Calculated properties

crystal, symmetry, case, theory, net μ_spin per cell [Bohr magnetons], maximum local spin moment [Bohr magnetons]
SrZrGe2O7, C2, "Cl substituting for O (site 3 of 4), 1 in 21", r2SCAN meta-GGA, 1, 0.153